According to SevenNet-0 (machine-learned potential), ScPb₂TaO₆ in P4/mmm, tetragonal has a volume of 13.8 Å³ per atom.
According to r²SCAN, BaMg₁₄Ga in Amm2, orthorhombic has a volume of 24.2 Å³ per atom.
According to SevenNet-l3i5 (machine-learned potential), ZrAl in P4/mmm has a volume of 19.4 Å³ per atom.
At the GGA-PBE level, ZrTi3O8 in C222 shows a volume of 12.4 Å³ per atom.